Simulation summary

- 4H-silicon carbide, Ti_Si–Ga_Si pair, 4H polytype, charge 0, spin 1/2, on the hexagonal site of Si and the quasi-cubic site of Si, about Cs symmetry, nucleus: Si with 4 C at 1.86 to 1.89 Å, 1.86 Å from the atom with the most spin, mean of 2 alike: PBEsol on HSE06 geometries (remark: probably depends on the cell's size; the isotropic part lacks core polarization) ²⁹Si isotropic hf coupling (A_xx + A_yy + A_zz)/3 5.49 MHz, anisotropic ²⁹Si hyperfine constant b (A∥ = a + 2b) 0.16 MHz